Relaxed structures from a DFT study of Si at the coincidence interface of Rh(111) with TiN(001)

They can include metastable forms and reference structures, such as a clean host or a free molecule. Learned potentials proposed many of the starting structures, and made any amorphous part.

A periodic cell (N44Rh95SiTi44), relaxed in r2SCAN with the first 38 atoms held:
184
Lattice="-2.6874 9.3093 0 -10.7495 0 0 0.4083 1.3822 21.9983" pbc="T T T"
N -6.881 10.196 18.382
Ti -6.222 1.343 18.542
N -8.317 1.757 18.542
N -1.761 2.547 18.546
Ti -3.831 2.932 18.534
N -5.904 3.469 18.491
Ti -7.936 3.831 18.547
N -10.029 4.297 18.529
N -3.457 5.067 18.523
Ti -5.543 5.539 18.524
N -7.606 6.022 18.494
N -11.761 6.814 18.474
N -5.158 7.612 18.507
Ti -7.256 8.15 18.543
N -9.307 8.539 18.509
Ti -4.852 9.744 18.547
Ti -10.439 2.173 18.62
Ti -1.404 4.754 18.635
Ti -9.648 6.369 18.592
Ti -3.11 7.27 18.577
Ti -11.348 8.917 18.623
N -2.752 9.334 18.558
Rh -2.211 2.111 20.636
Rh -3.568 4.478 20.612
Rh -7.611 6.613 20.608
Rh -4.902 6.829 20.635
Rh -8.946 8.991 20.632
Rh -7.676 2.021 20.659
Rh -6.253 4.283 20.658
Rh -3.489 9.085 20.696
Rh -4.891 2.052 20.825
Rh -9.053 4.38 20.77
Rh -6.227 9.084 20.819
Rh -2.175 6.724 20.885
Rh -10.283 2.064 21.022
Rh -0.878 4.394 21.004
Rh -10.323 6.718 20.964
Rh -11.631 9.037 21.001
Rh -6.685 4.535 0.901
Rh -8.044 6.858 0.943
Rh -8.044 2.216 0.956
Rh -5.342 2.227 0.964
Rh -2.68 2.229 1.028
Rh -9.36 4.556 1.045
Rh -4.014 4.58 0.957
Rh -5.338 6.901 0.973
Rh -9.4 9.185 0.955
Rh -6.686 9.216 0.987
Rh -10.694 6.898 1.119
Rh -2.654 6.871 1.099
Rh -12.035 9.219 1.147
Rh -4.014 9.198 1.052
Rh -10.691 2.226 1.155
Rh -1.298 4.552 1.154
Rh -5.358 3.775 3.137
Rh -6.698 6.092 3.149
Rh -4.03 1.443 3.172
Rh -1.333 1.446 3.222
Rh -6.684 1.45 3.169
Rh -8.012 3.774 3.192
Rh -2.688 3.77 3.211
Rh -9.351 6.108 3.247
Rh -4.028 6.101 3.191
Rh -8.044 8.425 3.185
Rh -5.368 8.429 3.187
Rh -2.652 8.425 3.245
Rh -9.336 1.449 3.284
Rh -10.686 3.775 3.276
Rh -12.045 6.098 3.262
Rh -10.694 8.441 3.284
Rh -10.707 0.671 5.408
Rh -5.38 0.668 5.409
Rh -2.675 0.663 5.363
Rh -6.701 2.991 5.418
Rh -4.03 2.987 5.365
Rh -1.306 2.998 5.381
Rh -5.372 5.324 5.363
Rh -2.653 5.314 5.364
Rh -4.013 7.638 5.361
Rh -6.725 7.656 5.388
Rh -8.044 0.663 5.54
Rh -9.352 3.011 5.458
Rh -10.7 5.344 5.461
Rh -8.039 5.327 5.456
Rh -12.051 7.675 5.455
Rh -9.375 7.658 5.503
Rh -2.645 2.217 7.499
Rh -4.008 4.552 7.498
Rh -1.312 4.551 7.538
Rh -5.364 6.881 7.512
Rh -2.664 6.851 7.517
Rh -3.987 9.178 7.497
Rh -10.697 2.194 7.552
Rh -5.354 2.22 7.577
Rh -6.692 4.543 7.612
Si -12.03 9.224 7.621
Rh -6.704 9.209 7.554
Rh -7.999 2.241 7.717
Rh -9.355 4.567 7.713
Rh -8.046 6.875 7.706
Rh -10.752 6.959 7.712
Rh -9.367 9.209 7.79
Rh -2.627 8.429 9.643
Rh -9.409 1.399 9.74
Rh -3.94 1.447 9.701
Rh -1.283 1.417 9.732
Rh -10.78 3.731 9.748
Rh -5.282 3.767 9.732
Rh -2.645 3.758 9.702
Rh -4.004 6.088 9.698
Rh -5.304 8.412 9.697
Rh -12.126 6.055 9.777
Rh -6.618 6.071 9.79
Rh -10.774 8.449 10.019
Rh -7.919 8.372 10.033
Rh -6.625 1.419 10.085
Rh -8.041 3.76 10.091
Rh -9.418 6.103 10.088
Ti -1.736 2.623 11.989
Ti -3.438 5.075 11.972
Ti -5.117 7.571 12.024
Ti -4.133 0.841 12.083
Ti -8.381 1.752 12.11
Ti -5.877 3.421 12.103
Ti -10.081 4.269 12.102
Ti -7.606 5.966 12.126
Ti -11.811 6.846 12.099
Ti -2.747 9.433 12.063
N -6.275 1.329 12.192
N -7.976 3.851 12.208
N -9.681 6.37 12.2
N -7.254 8.084 12.169
Ti -9.335 8.523 12.168
N -11.39 8.914 12.169
N -10.424 2.179 12.318
N -3.808 2.996 12.306
N -1.385 4.699 12.332
N -5.516 5.518 12.29
N -3.089 7.235 12.303
N -4.789 9.775 12.279
N -6.871 10.195 14.244
Ti -6.273 1.326 14.29
N -8.346 1.736 14.273
Ti -10.43 2.169 14.329
N -1.741 2.58 14.312
Ti -3.799 2.998 14.286
N -5.896 3.426 14.269
Ti -7.982 3.851 14.311
N -10.057 4.28 14.289
Ti -1.384 4.716 14.306
N -3.45 5.116 14.311
Ti -5.521 5.54 14.296
N -7.61 5.968 14.265
Ti -9.692 6.377 14.301
N -11.765 6.817 14.277
Ti -3.094 7.239 14.296
N -5.163 7.655 14.267
Ti -7.237 8.083 14.287
N -9.323 8.508 14.261
Ti -11.411 8.926 14.313
N -2.719 9.353 14.282
Ti -4.777 9.763 14.285
N -6.269 1.325 16.413
Ti -8.348 1.734 16.411
Ti -1.74 2.579 16.445
N -3.818 3.002 16.435
Ti -5.899 3.448 16.386
N -7.976 3.859 16.432
Ti -10.051 4.276 16.439
Ti -3.443 5.104 16.446
N -5.527 5.543 16.435
Ti -7.614 6.001 16.39
N -9.684 6.4 16.434
Ti -11.761 6.818 16.432
Ti -5.159 7.636 16.403
N -7.241 8.088 16.415
Ti -9.323 8.525 16.376
Ti -2.721 9.352 16.431
N -4.795 9.766 16.438
Ti -6.868 10.186 16.359
N -10.417 2.158 16.481
N -1.375 4.689 16.479
N -3.086 7.229 16.459
N -11.398 8.937 16.452

A periodic cell (N44Rh95SiTi44), relaxed in r2SCAN with the first 38 atoms held:
184
Lattice="-2.6874 9.3093 0 -10.7495 0 0 0.4083 1.3822 21.9983" pbc="T T T"
N -6.881 10.196 18.382
Ti -6.222 1.343 18.542
N -8.317 1.757 18.542
N -1.761 2.547 18.546
Ti -3.831 2.932 18.534
N -5.904 3.469 18.491
Ti -7.936 3.831 18.547
N -10.029 4.297 18.529
N -3.457 5.067 18.523
Ti -5.543 5.539 18.524
N -7.606 6.022 18.494
N -11.761 6.814 18.474
N -5.158 7.612 18.507
Ti -7.256 8.15 18.543
N -9.307 8.539 18.509
Ti -4.852 9.744 18.547
Ti -10.439 2.173 18.62
Ti -1.404 4.754 18.635
Ti -9.648 6.369 18.592
Ti -3.11 7.27 18.577
Ti -11.348 8.917 18.623
N -2.752 9.334 18.558
Rh -2.211 2.111 20.636
Rh -3.568 4.478 20.612
Rh -7.611 6.613 20.608
Rh -4.902 6.829 20.635
Rh -8.946 8.991 20.632
Rh -7.676 2.021 20.659
Rh -6.253 4.283 20.658
Rh -3.489 9.085 20.696
Rh -4.891 2.052 20.825
Rh -9.053 4.38 20.77
Rh -6.227 9.084 20.819
Rh -2.175 6.724 20.885
Rh -10.283 2.064 21.022
Rh -0.878 4.394 21.004
Rh -10.323 6.718 20.964
Rh -11.631 9.037 21.001
Rh -6.689 4.535 0.906
Rh -8.045 6.861 0.943
Rh -8.047 2.217 0.957
Rh -5.344 2.228 0.958
Rh -2.684 2.231 1.022
Rh -9.365 4.557 1.043
Rh -4.012 4.582 0.965
Rh -5.34 6.903 0.974
Rh -9.402 9.189 0.958
Rh -6.688 9.219 0.988
Rh -10.695 6.898 1.121
Rh -2.655 6.876 1.105
Rh -12.036 9.224 1.145
Rh -4.016 9.204 1.053
Rh -10.696 2.228 1.161
Rh -1.297 4.549 1.152
Rh -5.366 3.776 3.133
Rh -1.327 1.446 3.233
Rh -6.694 1.454 3.182
Rh -4.027 1.451 3.173
Rh -8.012 3.78 3.182
Rh -2.695 3.78 3.205
Rh -9.351 6.106 3.246
Rh -6.7 6.096 3.152
Rh -4.034 6.101 3.192
Rh -8.043 8.427 3.182
Rh -5.37 8.431 3.185
Rh -2.658 8.422 3.238
Rh -9.348 1.464 3.291
Rh -10.688 3.778 3.283
Rh -12.046 6.103 3.271
Rh -10.696 8.442 3.279
Rh -10.715 0.693 5.428
Rh -5.38 0.674 5.412
Rh -2.687 0.661 5.362
Rh -6.715 2.999 5.425
Rh -4.034 3.002 5.361
Rh -1.312 2.997 5.389
Rh -8.037 5.325 5.444
Rh -5.377 5.321 5.365
Rh -2.658 5.324 5.371
Rh -4.006 7.644 5.362
Rh -12.049 7.672 5.444
Rh -6.72 7.657 5.382
Rh -8.019 0.679 5.489
Rh -9.385 2.999 5.528
Rh -10.7 5.347 5.459
Rh -9.375 7.658 5.502
Si -10.736 2.233 7.524
Rh -2.664 2.215 7.486
Rh -1.293 4.514 7.536
Rh -4 4.563 7.495
Rh -5.367 6.888 7.51
Rh -2.662 6.876 7.527
Rh -4.01 9.193 7.505
Rh -5.364 2.221 7.584
Rh -6.698 4.55 7.607
Rh -6.721 9.205 7.554
Rh -12.091 9.256 7.625
Rh -8.009 2.242 7.744
Rh -9.362 4.573 7.712
Rh -10.718 6.903 7.707
Rh -8.04 6.877 7.695
Rh -9.373 9.203 7.785
Rh -1.271 1.471 9.615
Rh -3.944 1.459 9.71
Rh -10.781 3.741 9.728
Rh -5.282 3.778 9.733
Rh -2.65 3.764 9.709
Rh -4.016 6.099 9.688
Rh -5.331 8.434 9.695
Rh -9.453 1.47 9.78
Rh -12.14 6.069 9.757
Rh -6.636 6.081 9.785
Rh -2.7 8.414 9.764
Rh -7.935 8.394 10.017
Rh -10.813 8.471 10.03
Rh -6.631 1.427 10.081
Rh -8.05 3.772 10.094
Rh -9.435 6.134 10.095
Ti -1.74 2.615 11.989
Ti -3.434 5.077 11.963
Ti -5.116 7.57 12.016
Ti -4.133 0.839 12.083
Ti -8.366 1.741 12.121
Ti -5.871 3.421 12.102
Ti -10.083 4.265 12.099
Ti -7.603 5.963 12.123
Ti -11.802 6.847 12.089
Ti -2.757 9.433 12.096
N -6.271 1.326 12.191
N -7.972 3.852 12.208
N -9.68 6.368 12.202
N -7.251 8.08 12.168
Ti -9.33 8.524 12.167
N -11.382 8.918 12.179
N -10.425 2.17 12.292
N -3.809 2.997 12.307
N -1.376 4.695 12.326
N -5.512 5.519 12.291
N -3.085 7.225 12.3
N -4.785 9.782 12.284
N -6.87 10.193 14.244
Ti -6.269 1.328 14.293
N -8.344 1.736 14.273
Ti -10.427 2.17 14.327
N -1.74 2.58 14.309
Ti -3.794 2.998 14.285
N -5.894 3.426 14.269
Ti -7.981 3.852 14.308
N -10.056 4.276 14.284
Ti -1.385 4.712 14.303
N -3.447 5.114 14.311
Ti -5.517 5.538 14.296
N -7.608 5.966 14.264
Ti -9.691 6.373 14.3
N -11.762 6.816 14.275
Ti -3.091 7.238 14.294
N -5.161 7.654 14.267
Ti -7.235 8.081 14.287
N -9.321 8.506 14.261
Ti -11.404 8.92 14.313
N -2.718 9.351 14.285
Ti -4.784 9.764 14.291
N -6.267 1.324 16.414
Ti -8.346 1.734 16.408
Ti -1.738 2.579 16.442
N -3.817 3.002 16.436
Ti -5.899 3.448 16.387
N -7.975 3.859 16.431
Ti -10.051 4.274 16.436
Ti -3.441 5.103 16.445
N -5.526 5.543 16.435
Ti -7.613 6.001 16.39
N -9.684 6.399 16.434
Ti -11.76 6.817 16.433
Ti -5.158 7.634 16.404
N -7.24 8.088 16.415
Ti -9.321 8.524 16.377
Ti -2.721 9.354 16.427
N -4.794 9.765 16.44
Ti -6.868 10.186 16.359
N -10.417 2.158 16.478
N -1.374 4.689 16.477
N -3.085 7.228 16.458
N -11.396 8.937 16.451

A periodic cell (N44Rh95SiTi44), relaxed in r2SCAN with the first 38 atoms held:
184
Lattice="-2.6874 9.3093 0 -10.7495 0 0 0.4083 1.3822 21.9983" pbc="T T T"
N -6.881 10.196 18.382
Ti -6.222 1.343 18.542
N -8.317 1.757 18.542
N -1.761 2.547 18.546
Ti -3.831 2.932 18.534
N -5.904 3.469 18.491
Ti -7.936 3.831 18.547
N -10.029 4.297 18.529
N -3.457 5.067 18.523
Ti -5.543 5.539 18.524
N -7.606 6.022 18.494
N -11.761 6.814 18.474
N -5.158 7.612 18.507
Ti -7.256 8.15 18.543
N -9.307 8.539 18.509
Ti -4.852 9.744 18.547
Ti -10.439 2.173 18.62
Ti -1.404 4.754 18.635
Ti -9.648 6.369 18.592
Ti -3.11 7.27 18.577
Ti -11.348 8.917 18.623
N -2.752 9.334 18.558
Rh -2.211 2.111 20.636
Rh -3.568 4.478 20.612
Rh -7.611 6.613 20.608
Rh -4.902 6.829 20.635
Rh -8.946 8.991 20.632
Rh -7.676 2.021 20.659
Rh -6.253 4.283 20.658
Rh -3.489 9.085 20.696
Rh -4.891 2.052 20.825
Rh -9.053 4.38 20.77
Rh -6.227 9.084 20.819
Rh -2.175 6.724 20.885
Rh -10.283 2.064 21.022
Rh -0.878 4.394 21.004
Rh -10.323 6.718 20.964
Rh -11.631 9.037 21.001
Rh -8.053 2.218 0.949
Rh -6.692 4.535 0.9
Rh -8.051 6.856 0.936
Rh -5.347 2.232 0.955
Rh -2.689 2.233 1.028
Rh -4.019 4.585 0.958
Rh -5.343 6.903 0.975
Rh -9.407 9.185 0.952
Rh -6.69 9.219 0.983
Rh -9.371 4.558 1.051
Rh -10.704 6.895 1.118
Rh -2.661 6.872 1.102
Rh -12.044 9.219 1.143
Rh -4.018 9.201 1.054
Rh -10.697 2.225 1.16
Rh -1.307 4.547 1.153
Rh -5.37 3.774 3.133
Rh -6.709 6.093 3.146
Rh -6.702 1.45 3.163
Rh -4.034 1.45 3.163
Rh -1.338 1.447 3.231
Rh -8.025 3.772 3.188
Rh -2.695 3.778 3.218
Rh -9.359 6.102 3.238
Rh -4.04 6.103 3.196
Rh -8.051 8.425 3.168
Rh -5.38 8.43 3.185
Rh -2.664 8.429 3.25
Rh -9.355 1.458 3.279
Rh -10.704 3.782 3.28
Rh -12.054 6.108 3.272
Rh -10.699 8.438 3.268
Rh -10.721 0.679 5.412
Rh -5.392 0.67 5.372
Rh -2.694 0.665 5.369
Rh -6.724 2.988 5.416
Rh -4.046 2.996 5.362
Rh -1.323 2.995 5.388
Rh -8.056 5.324 5.449
Rh -5.394 5.322 5.364
Rh -2.667 5.324 5.374
Rh -4.021 7.648 5.369
Rh -12.053 7.67 5.447
Rh -6.736 7.659 5.369
Rh -8.018 0.667 5.479
Rh -9.371 3.009 5.47
Rh -10.71 5.347 5.47
Rh -9.383 7.676 5.48
Rh -2.691 2.22 7.501
Rh -1.342 4.545 7.543
Rh -4.036 4.558 7.494
Rh -5.392 6.897 7.5
Rh -2.678 6.858 7.529
Rh -6.783 9.218 7.529
Rh -4.022 9.189 7.52
Rh -10.741 2.227 7.566
Rh -5.41 2.186 7.572
Rh -6.721 4.521 7.607
Rh -12.073 9.213 7.626
Rh -8.006 2.17 7.729
Rh -9.375 4.581 7.717
Rh -8.063 6.893 7.652
Rh -10.696 6.962 7.722
Si -9.375 9.167 7.979
Rh -1.35 1.436 9.733
Rh -4.003 1.461 9.705
Rh -10.826 3.75 9.748
Rh -5.323 3.785 9.731
Rh -2.693 3.766 9.708
Rh -4.057 6.099 9.685
Rh -5.395 8.424 9.683
Rh -9.485 1.443 9.805
Rh -6.676 6.087 9.765
Rh -1.426 6.068 9.762
Rh -2.753 8.402 9.77
Rh -8.005 8.396 9.933
Rh -6.683 1.447 10.046
Rh -10.862 8.451 10.039
Rh -8.079 3.772 10.089
Rh -9.47 6.114 10.098
Ti -1.732 2.633 12.013
Ti -3.434 5.088 11.96
Ti -5.114 7.579 12.007
Ti -4.126 0.825 12.067
Ti -8.364 1.748 12.124
Ti -5.863 3.415 12.099
Ti -10.068 4.264 12.104
Ti -7.591 5.973 12.117
Ti -11.796 6.837 12.095
Ti -2.743 9.44 12.077
N -6.266 1.317 12.18
N -7.966 3.85 12.207
N -9.671 6.369 12.205
N -7.234 8.072 12.206
Ti -9.32 8.517 12.169
N -11.373 8.916 12.182
N -10.419 2.181 12.312
N -3.802 3 12.305
N -1.378 4.703 12.333
N -5.505 5.521 12.301
N -3.078 7.226 12.305
N -4.78 9.774 12.286
N -6.866 10.194 14.245
Ti -6.262 1.321 14.291
N -8.338 1.735 14.274
Ti -10.422 2.169 14.332
N -1.736 2.582 14.31
Ti -3.795 2.999 14.284
N -5.889 3.425 14.268
Ti -7.973 3.853 14.309
N -10.05 4.279 14.288
Ti -1.38 4.716 14.307
N -3.443 5.116 14.316
Ti -5.511 5.539 14.295
N -7.603 5.966 14.269
Ti -9.685 6.377 14.303
N -11.757 6.817 14.277
Ti -3.086 7.242 14.292
N -5.154 7.655 14.276
Ti -7.23 8.08 14.29
N -9.314 8.506 14.261
Ti -11.401 8.923 14.314
N -2.713 9.354 14.287
Ti -4.778 9.766 14.289
N -6.265 1.325 16.415
Ti -8.342 1.735 16.409
Ti -1.738 2.58 16.443
N -3.815 3.003 16.436
Ti -5.896 3.446 16.387
N -7.972 3.859 16.432
Ti -10.048 4.275 16.439
Ti -3.44 5.105 16.448
N -5.524 5.543 16.437
Ti -7.611 5.999 16.394
N -9.681 6.4 16.435
Ti -11.756 6.816 16.435
Ti -5.156 7.636 16.409
N -7.236 8.087 16.421
Ti -9.319 8.526 16.378
Ti -2.718 9.353 16.433
N -4.791 9.765 16.439
Ti -6.866 10.187 16.361
N -10.414 2.158 16.48
N -1.372 4.69 16.479
N -3.084 7.229 16.458
N -11.394 8.937 16.451

A periodic cell (N44Rh96SiTi44), relaxed in r2SCAN with the first 38 atoms held:
185
Lattice="-2.6874 9.3093 0 -10.7495 0 0 0.4083 1.3822 21.9983" pbc="T T T"
N -6.881 10.196 18.382
Ti -6.222 1.343 18.542
N -8.317 1.757 18.542
N -1.761 2.547 18.546
Ti -3.831 2.932 18.534
N -5.904 3.469 18.491
Ti -7.936 3.831 18.547
N -10.029 4.297 18.529
N -3.457 5.067 18.523
Ti -5.543 5.539 18.524
N -7.606 6.022 18.494
N -11.761 6.814 18.474
N -5.158 7.612 18.507
Ti -7.256 8.15 18.543
N -9.307 8.539 18.509
Ti -4.852 9.744 18.547
Ti -10.439 2.173 18.62
Ti -1.404 4.754 18.635
Ti -9.648 6.369 18.592
Ti -3.11 7.27 18.577
Ti -11.348 8.917 18.623
N -2.752 9.334 18.558
Rh -2.211 2.111 20.636
Rh -3.568 4.478 20.612
Rh -7.611 6.613 20.608
Rh -4.902 6.829 20.635
Rh -8.946 8.991 20.632
Rh -7.676 2.021 20.659
Rh -6.253 4.283 20.658
Rh -3.489 9.085 20.696
Rh -4.891 2.052 20.825
Rh -9.053 4.38 20.77
Rh -6.227 9.084 20.819
Rh -2.175 6.724 20.885
Rh -10.283 2.064 21.022
Rh -0.878 4.394 21.004
Rh -10.323 6.718 20.964
Rh -11.631 9.037 21.001
Rh -8.046 2.234 0.942
Rh -5.337 2.247 0.939
Rh -6.683 4.55 0.889
Rh -4.014 4.598 0.948
Rh -8.041 6.872 0.932
Rh -9.399 9.199 0.937
Rh -2.681 2.25 1.008
Rh -9.359 4.567 1.024
Rh -5.335 6.917 0.964
Rh -6.681 9.234 0.972
Rh -4.017 9.216 1.036
Rh -10.702 2.242 1.133
Rh -1.299 4.564 1.136
Rh -10.693 6.909 1.099
Rh -2.657 6.886 1.089
Rh -12.036 9.236 1.121
Rh -6.685 1.48 3.131
Rh -4.019 1.474 3.136
Rh -5.356 3.797 3.114
Rh -6.691 6.112 3.128
Rh -8.031 8.446 3.148
Rh -9.346 1.487 3.233
Rh -1.329 1.47 3.204
Rh -10.689 3.801 3.248
Rh -8.01 3.797 3.163
Rh -2.686 3.799 3.193
Rh -12.048 6.124 3.243
Rh -9.345 6.12 3.205
Rh -4.029 6.122 3.177
Rh -10.696 8.459 3.228
Rh -5.366 8.45 3.165
Rh -2.658 8.45 3.217
Rh -5.334 0.708 5.321
Rh -2.672 0.697 5.341
Rh -4.02 3.032 5.334
Rh -5.371 5.35 5.338
Rh -2.656 5.353 5.346
Rh -4.005 7.678 5.33
Rh -10.711 0.714 5.369
Rh -8.052 0.714 5.374
Rh -9.354 3.039 5.431
Rh -6.7 3.018 5.389
Rh -1.311 3.028 5.355
Rh -8.038 5.339 5.397
Rh -10.688 5.357 5.415
Rh -12.047 7.713 5.402
Rh -9.365 7.685 5.393
Rh -6.713 7.695 5.357
Rh -10.728 2.273 7.531
Rh -5.322 2.288 7.546
Rh -2.659 2.258 7.481
Rh -4.002 4.594 7.476
Rh -1.318 4.574 7.517
Rh -5.345 6.917 7.47
Rh -2.665 6.904 7.494
Rh -3.998 9.235 7.464
Rh -9.374 9.454 7.464
Rh -6.689 4.565 7.58
Rh -10.791 6.89 7.573
Rh -7.962 6.864 7.575
Rh -6.722 9.238 7.59
Rh -12.052 9.262 7.644
Rh -8.036 2.309 7.715
Rh -9.356 4.604 7.716
Si -9.375 7.958 9.063
Rh -5.236 8.418 9.619
Rh -3.942 1.511 9.688
Rh -1.324 1.469 9.705
Rh -10.818 3.78 9.745
Rh -5.292 3.776 9.733
Rh -2.661 3.795 9.704
Rh -4.023 6.092 9.683
Rh -1.42 6.093 9.736
Rh -2.786 8.434 9.677
Rh -9.486 1.524 9.781
Rh -6.609 6.054 9.769
Rh -6.62 1.315 10.08
Rh -8.021 3.74 10.099
Rh -9.441 6.002 10.215
Rh -7.598 8.459 10.294
Rh -11.13 8.554 10.282
Ti -1.744 2.612 11.971
Ti -3.443 5.06 11.958
Ti -8.353 1.744 12.129
Ti -5.877 3.404 12.101
Ti -7.586 5.921 12.146
Ti -5.1 7.545 12.087
Ti -2.767 9.441 12.147
Ti -4.131 0.889 12.189
N -6.278 1.317 12.211
N -7.97 3.826 12.226
Ti -10.089 4.209 12.188
Ti -11.817 6.78 12.159
N -10.434 2.162 12.329
N -3.807 2.975 12.327
N -5.507 5.507 12.319
N -9.679 6.359 12.277
N -3.088 7.201 12.328
N -7.227 8.047 12.272
Ti -9.335 8.471 12.279
N -11.396 8.911 12.287
N -4.793 9.772 12.305
N -1.387 4.682 12.357
Ti -6.272 1.322 14.314
N -8.344 1.727 14.295
N -1.742 2.57 14.337
Ti -3.798 3.008 14.317
N -5.893 3.413 14.282
Ti -7.969 3.835 14.34
N -10.057 4.259 14.312
Ti -1.393 4.689 14.339
N -3.449 5.102 14.332
Ti -5.513 5.519 14.322
N -7.604 5.946 14.293
Ti -9.692 6.349 14.335
N -11.766 6.796 14.31
Ti -3.095 7.219 14.328
N -5.155 7.642 14.286
Ti -7.224 8.057 14.311
N -9.32 8.494 14.304
Ti -11.417 8.919 14.339
N -2.724 9.343 14.305
Ti -4.781 9.763 14.321
N -6.872 10.189 14.277
Ti -10.428 2.155 14.361
N -6.269 1.321 16.428
Ti -8.345 1.734 16.431
N -3.817 2.997 16.448
Ti -5.901 3.442 16.4
N -7.974 3.853 16.447
Ti -10.049 4.266 16.447
N -5.526 5.536 16.449
Ti -7.609 5.985 16.415
Ti -5.156 7.626 16.415
N -7.239 8.08 16.428
Ti -9.323 8.517 16.393
Ti -2.724 9.349 16.441
Ti -6.864 10.187 16.37
N -10.417 2.152 16.496
Ti -1.739 2.575 16.46
N -1.376 4.683 16.493
Ti -3.444 5.098 16.461
N -9.683 6.392 16.453
Ti -11.766 6.808 16.45
N -3.086 7.222 16.473
N -11.398 8.931 16.466
N -4.794 9.761 16.454

A periodic cell (N44Rh95SiTi44), relaxed in r2SCAN with the first 38 atoms held:
184
Lattice="-2.6874 9.3093 0 -10.7495 0 0 0.4083 1.3822 21.9983" pbc="T T T"
N -6.881 10.196 18.382
Ti -6.222 1.343 18.542
N -8.317 1.757 18.542
N -1.761 2.547 18.546
Ti -3.831 2.932 18.534
N -5.904 3.469 18.491
Ti -7.936 3.831 18.547
N -10.029 4.297 18.529
N -3.457 5.067 18.523
Ti -5.543 5.539 18.524
N -7.606 6.022 18.494
N -11.761 6.814 18.474
N -5.158 7.612 18.507
Ti -7.256 8.15 18.543
N -9.307 8.539 18.509
Ti -4.852 9.744 18.547
Ti -10.439 2.173 18.62
Ti -1.404 4.754 18.635
Ti -9.648 6.369 18.592
Ti -3.11 7.27 18.577
Ti -11.348 8.917 18.623
N -2.752 9.334 18.558
Rh -2.211 2.111 20.636
Rh -3.568 4.478 20.612
Rh -7.611 6.613 20.608
Rh -4.902 6.829 20.635
Rh -8.946 8.991 20.632
Rh -7.676 2.021 20.659
Rh -6.253 4.283 20.658
Rh -3.489 9.085 20.696
Rh -4.891 2.052 20.825
Rh -9.053 4.38 20.77
Rh -6.227 9.084 20.819
Rh -2.175 6.724 20.885
Rh -10.283 2.064 21.022
Rh -0.878 4.394 21.004
Rh -10.323 6.718 20.964
Rh -11.631 9.037 21.001
Rh -6.687 4.527 0.898
Rh -8.044 6.852 0.948
Rh -8.048 2.211 0.957
Rh -5.342 2.225 0.959
Rh -2.682 2.227 1.023
Rh -9.365 4.548 1.045
Rh -4.015 4.577 0.966
Rh -5.336 6.898 0.974
Rh -9.404 9.178 0.954
Rh -6.689 9.217 0.993
Rh -10.701 6.888 1.128
Rh -2.657 6.866 1.103
Rh -12.039 9.216 1.146
Rh -4.013 9.197 1.056
Rh -10.699 2.222 1.159
Rh -1.302 4.539 1.153
Rh -5.359 3.768 3.14
Rh -6.702 6.085 3.141
Rh -6.688 1.443 3.176
Rh -4.027 1.433 3.167
Rh -1.333 1.437 3.238
Rh -8.014 3.77 3.191
Rh -2.691 3.766 3.221
Rh -9.351 6.097 3.248
Rh -4.031 6.088 3.2
Rh -8.043 8.416 3.179
Rh -5.371 8.412 3.188
Rh -9.343 1.448 3.282
Rh -10.695 3.774 3.282
Rh -12.044 6.101 3.263
Rh -10.692 8.431 3.278
Rh -2.656 8.415 3.251
Rh -2.684 0.649 5.37
Rh -10.712 0.663 5.413
Rh -5.373 0.655 5.399
Rh -6.711 2.977 5.416
Rh -4.033 2.998 5.385
Rh -1.31 2.986 5.385
Rh -8.034 5.316 5.446
Rh -5.365 5.3 5.394
Rh -2.678 5.297 5.398
Rh -6.723 7.64 5.382
Rh -4.008 7.633 5.364
Rh -12.044 7.651 5.448
Rh -8.015 0.662 5.489
Rh -9.359 3.002 5.475
Rh -10.705 5.332 5.466
Rh -9.371 7.639 5.497
Rh -2.678 2.229 7.503
Rh -1.335 4.528 7.541
Si -4.007 4.564 7.479
Rh -2.68 6.84 7.524
Rh -5.36 6.866 7.503
Rh -6.723 9.207 7.543
Rh -4.008 9.171 7.52
Rh -10.733 2.211 7.568
Rh -5.352 2.219 7.566
Rh -6.688 4.516 7.597
Rh -12.066 9.2 7.627
Rh -8.005 2.211 7.741
Rh -9.357 4.555 7.724
Rh -10.721 6.891 7.71
Rh -8.034 6.853 7.688
Rh -9.365 9.183 7.779
Rh -4.034 6.031 9.633
Rh -3.979 1.438 9.714
Rh -1.323 1.408 9.738
Rh -2.69 3.748 9.681
Rh -5.29 3.756 9.706
Rh -5.354 8.405 9.676
Rh -9.465 1.415 9.793
Rh -10.817 3.721 9.762
Rh -6.638 6.042 9.795
Rh -1.415 6.04 9.776
Rh -2.725 8.375 9.779
Rh -10.835 8.438 10.033
Rh -7.955 8.358 10.008
Rh -6.663 1.4 10.075
Rh -8.073 3.736 10.09
Rh -9.452 6.09 10.084
Ti -1.739 2.637 11.967
Ti -3.432 5.087 12.01
Ti -5.107 7.579 11.98
Ti -4.132 0.843 12.077
Ti -8.372 1.756 12.114
Ti -5.875 3.425 12.082
Ti -10.08 4.266 12.108
Ti -7.607 5.976 12.118
Ti -11.802 6.85 12.082
Ti -2.746 9.45 12.086
N -6.27 1.331 12.186
N -7.971 3.856 12.206
N -9.679 6.372 12.197
N -7.249 8.085 12.166
Ti -9.334 8.534 12.162
N -11.381 8.92 12.176
N -10.426 2.186 12.319
N -3.805 3.004 12.304
N -1.382 4.701 12.326
N -5.512 5.529 12.28
N -3.089 7.236 12.29
N -4.787 9.784 12.283
N -6.87 10.198 14.244
Ti -6.268 1.332 14.29
N -8.342 1.74 14.274
Ti -10.429 2.175 14.333
N -1.74 2.585 14.316
Ti -3.799 3.001 14.283
N -5.894 3.431 14.265
Ti -7.977 3.856 14.308
N -10.055 4.283 14.289
Ti -1.383 4.719 14.307
N -3.449 5.121 14.3
Ti -5.521 5.544 14.288
N -7.608 5.971 14.262
Ti -9.691 6.381 14.299
N -11.763 6.821 14.273
Ti -3.092 7.246 14.291
N -5.161 7.66 14.268
Ti -7.232 8.084 14.285
N -9.32 8.511 14.259
Ti -11.404 8.924 14.313
N -2.718 9.358 14.284
Ti -4.781 9.771 14.286
N -6.267 1.326 16.413
Ti -8.345 1.736 16.411
Ti -1.741 2.582 16.446
N -3.817 3.004 16.435
Ti -5.897 3.451 16.386
N -7.975 3.861 16.431
Ti -10.051 4.278 16.437
Ti -3.444 5.107 16.439
N -5.527 5.546 16.433
Ti -7.612 6.003 16.389
N -9.683 6.402 16.433
Ti -11.76 6.819 16.432
Ti -5.158 7.636 16.404
N -7.239 8.09 16.414
Ti -9.321 8.527 16.376
N -11.396 8.939 16.449
Ti -2.721 9.355 16.43
N -4.794 9.767 16.438
Ti -6.867 10.188 16.359
N -10.416 2.16 16.481
N -1.374 4.692 16.477
N -3.086 7.231 16.455
